DFT results

We ran r2SCAN+rVV10 on a surface Rh atom (bonded to 9 Rh, and to 2 C of the adsorbate; level with the adsorbate-free surface's top heavy atom; one of 3 alike) beside the adsorbed product of the step C5H5* → C5H4* + H* (earlier: Cp is adsorbed alone) on pristine rhodium (111) substrate (coverage 1.01 per nm²) (remark: the product may have lower forms) and found that its smallest bond length d(Rh–Rh) is 2.60 Å, its longest Rh–Rh bond length is 2.78 Å, its length of the shortest rhodium–carbon bond to the adsorbate is 2.07 Å and its longest Rh–C(ads) bond length is 2.37 Å.